r2SCAN predicts that NaSrP (P-62m) has a shear modulus of 32 GPa and a Young's modulus of 75 GPa.